rhombohedral CaCN₂(01-12) deposited on cuprite Cu₂O(110) was studied in r²SCAN+rVV10 with HSE06 band edges, where its barrier height for holes going from the film to the substrate equals -1.09 eV and its barrier height for electrons going from the substrate to the film equals 1.82 eV.
Within r²SCAN+rVV10 with HSE06 band edges, β-TeO₃(11-20) deposited on tetragonal MnO₂(100) is found to have a barrier height for holes going from the film to the substrate of -1.53 eV and a barrier height for electrons going from the substrate to the film of -0.160 eV.
the Nb₃Ba/amorphous ZrO₂ interface was studied in DFT (r2SCAN) (remark: a learned potential made the glass; this method failed a lab check: effective work function on HfO₂), where its EWF equals 3.56 eV.
Within r²SCAN+rVV10, Pnnm CuSe2(010) on P-6m2 LiPd(10-11) is found to have an ideal work of separation of 2.60 J m⁻², a smallest cross-interface atomic separation of 2.38 Å and a contact potential difference V_CPD of 1.48 eV.
P41212 TeO2(110) on I-42d AgGaS2(101) was studied in r²SCAN+rVV10 with HSE06 band edges, where its barrier height for holes going from the film to the substrate equals -1.09 eV and its barrier height for electrons going from the substrate to the film equals 0.768 eV.
Rh₂Si on Ge(110) was studied in r²SCAN with HSE06 band edges, where its electron barrier height equals 0.426 eV and its hole barrier height equals 0.226 eV.
Within r²SCAN+rVV10 with HSE06 band edges, a fcc Pt(100) contact to α-Zn₂SiO₄(21-31) (remark: this method failed a lab check: a barrier's change between two metals on one substrate) is found to have an electron barrier height of 1.99 eV and a hole barrier height of 2.86 eV.
Within r²SCAN+rVV10 with HSE06 band edges, a hexagonal YCu₅(11-21) contact to monoclinic Al₂O₃(100) (remark: this method failed a lab check: a barrier's change between two metals on one substrate) is found to have an electron barrier height of 2.00 eV and a hole barrier height of 4.64 eV.
Fm-3m Ag(111) on C2/m Ca3V2O8(11-2) was studied in r²SCAN+rVV10 with HSE06 band edges (remark: this method failed a lab check: a barrier's change between two metals on one substrate), where its electron barrier height equals 1.04 eV and its hole barrier height equals 3.96 eV.
spinel MgSc₂S₄(110) on a tetragonal Si₃Ge(112) [diamond structure (110)] substrate was studied in r²SCAN+rVV10, where its ideal work of separation equals 1.20 J m⁻², its smallest cross-interface atomic separation equals 2.13 Å and its interface dipole barrier equals -0.478 eV.
Pm-3m Ca3SnO(100) on Fm-3m LiI(100) was studied in r²SCAN+rVV10, where its ideal work of separation equals 0.445 J m⁻², its smallest cross-interface atomic separation equals 1.78 Å and its interface dipole barrier equals -0.0286 eV.
tetragonal K₂HgO₂(001) on a tetragonal CuInS₂(110) substrate was studied in r²SCAN+rVV10, where its ideal work of separation equals 0.441 J m⁻², its smallest cross-interface atomic separation equals 2.07 Å and its interface dipole barrier equals -2.51 eV.
cubic CoSi(110) on a c-BN(110) substrate was studied in r²SCAN+rVV10, where its smallest cross-interface atomic separation equals 1.81 Å and its interface dipole barrier equals 0.321 eV.
bcc Cr(111) on a hexagonal CdS(0001)A substrate was studied in r²SCAN+rVV10 (remark: this method failed a lab check: work of separation), where its ideal work of separation equals 2.40 J m⁻².
fcc Cu(111) on an orthorhombic Ag₅SbS₄(010) substrate was studied in r²SCAN+rVV10, where its smallest cross-interface atomic separation equals 2.21 Å and its interface dipole barrier equals -0.767 eV.
Within r²SCAN+rVV10, 4H SiC(11-20) on a trigonal SiO₂(10-10) substrate is found to have a smallest cross-interface atomic separation of 1.65 Å.
Within r²SCAN+rVV10, C15 YRh₂(110) on a monoclinic InTaO₄(110) substrate is found to have a smallest cross-interface atomic separation of 2.17 Å and an interface dipole barrier of 0.0823 eV.
Au on AlAs(001) was studied in r²SCAN with HSE06 band edges (remark: this method failed a lab check: a barrier's change between two contacts on one III–V crystal; this method failed a lab check: a barrier's change between two nitrides or other such compounds on Si or Ge), where its electron barrier height equals 1.13 eV and its hole barrier height equals 0.867 eV. In the lab, Au on AlAs shows a Schottky barrier for electrons of 1.2 eV (298 K, vacuum-cleaved surface, photoresponse) and a Schottky barrier for holes of 0.96 eV (interface Fermi level relative to valence-band maximum).
Within r²SCAN+rVV10, Fm-3m Ag(100) on P63/mmc CuScO2(10-10) is found to have a smallest cross-interface atomic separation of 2.34 Å and an interface dipole barrier of 0.546 eV.
bilayer ZrGeTe was studied in r²SCAN+rVV10 (remark: this method failed a lab check: work of separation), where its W_sep equals 0.479 J m⁻².
cubic PbS(100) deposited on cubic CrN(100) was studied in r²SCAN+rVV10 with HSE06 band edges, where its barrier height for holes going from the film to the substrate equals -0.0226 eV and its barrier height for electrons going from the substrate to the film equals -1.20 eV.
Ag(111) on a corundum-type Al₂O₃(01−12) substrate was studied in r²SCAN+rVV10 (remark: this method failed a lab check: a work of adhesion's change between two substrates), where its ideal work of separation equals 0.860 J m⁻², its effective work of adhesion min(W_sep, 2γ_metal) equals 0.861 J m⁻² and its contact angle (CA) equals 108 degrees. When Ag on Al2O3 is measured, the work of adhesion is 0.325 J/m² (liquid metal, sessile drop).
Within r²SCAN+rVV10 with HSE06 band edges, tetragonal Cu₂ZnGeS₄(110) deposited on orthorhombic Y₃GaO₆(110) is found to have a barrier height for holes going from the film to the substrate of 1.29 eV and a barrier height for electrons going from the substrate to the film of -2.48 eV.
Within r²SCAN+rVV10, P63mc InN(11-20) on C2/m Ga2O3(100) is found to have an ideal work of separation of 0.903 J m⁻², a smallest cross-interface atomic separation of 2.05 Å and an interface dipole barrier of -0.505 eV.